Calculated properties

## Ga₆N₂P₃As in P3m1
r²SCAN results
elastic Debye temperature: 433.6 K

## ordered Cs₀.₅Na₀.₅Br in P4/nmm
TASK results
theoretical band gap: 7.2 eV